Calculated properties

Crystal; Symmetry; System; Method; Remark; Result
Ti4C3; R-3m; -; DFT (PBEsol); -; volume 12.4 Å³ per atom
Au6BSi2; P-62m; -; DFT (PBE); -; density of electronic states g(E) within roughly 0.2 eV on either side of the Fermi level 0.281 states/eV per atom
Ge2As2Te5; P-3m1; [11-20] axis strained uniaxially by +1%; rev-vdW-DF2; -; average strain perpendicular to the loading direction -0.293 %
cubic ZrBaO3; -; -; vdW-DF-cx; doubtful; direction-averaged hole mass mh (harmonic mean) 1.186 m_e
Al2PAs; R3m; -; GFN1-xTB (tight binding); -; "shear modulus (VRH average) 33.58 GPa; Hill-averaged Young's modulus 86.62 GPa; elastic constant C11 121.9 GPa; elastic constant C12 47.33 GPa; elastic constant C13 38.14 GPa; elastic constant C33 127.7 GPa"
tetragonal LaOF; P4/nmm; [110] axis strained uniaxially by -2.4%; MACE-MPA-0 (machine-learned potential); -; "elastic strain energy 4.994 meV per atom; uniaxial normal stress (compression negative) -4.066 GPa"
NbTa; Cmmm; in the unit cell of TaMo; DFT (PBEsol); -; frequency of the lowest Γ-point optical mode (negative values denote imaginary frequencies) 125.7 cm-1
AlInZn3O6; R3m; -; HSE03; -; calculated lowest direct bandgap 2.877 eV